Within MACE-MPA-0 (machine-learned potential), In4PAs3 [R-3m] is found to have an E_f of -0.03 eV per atom.